1. N2/h-BN (single molecule, free-standing monolayer, vacancy of one N and its three neighbours, 6 rim atoms replaced by O), activated complex for permeation: r2SCAN+rVV10 hole enlargement (displacement away from the guest in the sheet plane, averaged over the nearest atoms) 0.03 Å, largest atomic shift in the 2D host lattice 0.24 Å, energy cost of deforming the sheet 0.07 eV, total spin moment M_s 0.00 Bohr magnetons